Simulation summary

| Crystal | Space group | System | Method | Average transverse strain [%] |
|---|---|---|---|---|
| intermetallic CrFe$_{5}$Al$_{2}$ | I4/mmm, tetragonal | -2.4% [001] uniaxial strain | DFT (PBEsol) | 0.866 |
| intermetallic NbV$_{5}$ | P-3m1, trigonal | +1% [0001] uniaxial strain | DFT (r2SCAN) | -0.411 |
| 2H-NbSe$_{2}$ | P6$_{3}$/mmc, hexagonal | +4.5% [1-100] uniaxial strain | r²SCAN+D3(BJ) | -1.057 |
| PuF3 | P63/mmc | +2.4% uniaxial strain along [11-20] | DFT (PBEsol) | -0.712 |
| As2 Na2 O1 Sc2 | I4/mmm, tetragonal | +1.2% [001] uniaxial strain | DFT (r2SCAN) | -0.091 |
| Zr6CrSb2 | P-62m | -1% uniaxial strain along [1-100] | DFT (r2SCAN) | 0.432 |
| calcium titanium oxide (Ca$_{2}$TiO$_{4}$) | P4$_{1}$22, tetragonal | +0.5% [001] uniaxial strain | hybrid DFT (HSE06) | -0.184 |
| tetragonal CaTiO3 | I4/mcm | -2.25% uniaxial strain along [001] | hybrid DFT (HSE06) | 0.711 |
| Ge1 Ni3 Pd3 Si5 | P4mm, tetragonal | -2.4% [110] uniaxial strain | DFT (r2SCAN) | 0.538 |
| ordered AlAs$_{0.75}$Sb$_{0.25}$ | R3m, rhombohedral | +1% [0001] uniaxial strain | hybrid DFT (HSE06) | -0.195 |
| keatite (SiO$_{2}$) | P4$_{3}$2$_{1}$2, tetragonal | -1.5% [110] uniaxial strain | DFT (PBEsol) | 1.026 |
| intermetallic CrPt$_{4}$Ni$_{3}$ | I4/mmm, tetragonal | -1.2% [001] uniaxial strain | DFT (PBEsol) | 0.412 |
| Cd3ZnSSe3 | P3m1 | +0.75% uniaxial strain along [1-100] | hybrid DFT (HSE06) | -0.255 |
| ordered Hf$_{0.5}$Zr$_{0.5}$CuGa | P-6m2, hexagonal | +0.5% [0001] uniaxial strain | DFT (r2SCAN) | -0.153 |
| AgGaS2 | P3m1 | +1.5% uniaxial strain along [11-20] | hybrid DFT (HSE06) | -0.493 |
| Cd6S5Te | R3 | -0.5% uniaxial strain along [1-100] | hybrid DFT (HSE06) | 0.173 |